DFT results

1L In$_{2}$Se$_{2}$Te (α-In$_{2}$Se$_{3}$ prototype, bottom→top Se-In-Se-In-Te), the polar form is the one with its fourfold metal below, in a form with sixfold metals and the middle anion off-centre, on the polar form's lattice; PBEsol (remark: not checked against measurements; rough, as the gap is nearly or fully closed; the gap closes away from the polar form, so it's sensitive to the k-mesh); ΔE relative to the polar phase 54.67 meV per 5-atom cell
1L Al$_{2}$SeTe$_{2}$ (α-In$_{2}$Se$_{3}$ prototype, bottom→top Se-Al-Te-Al-Te), AbCaB (6-fold/6-fold, centred middle anion) vs. polar phase with 4-fold metal at bottom, cell fixed at the polar one; r2SCAN (remark: not checked against measurements); ΔE relative to the polar phase 287.90 meV per 5-atom cell